First-principles data

Compound  Symmetry  Functional  Enthalpy of formation [eV atom⁻¹]
NbVSSe3  P3m1, No. 156  rev-vdW-DF2  -0.86
Zn4ScAlO7 (zinc scandium aluminum oxide)  P63/mmc, No. 194  PBEsol  -2.21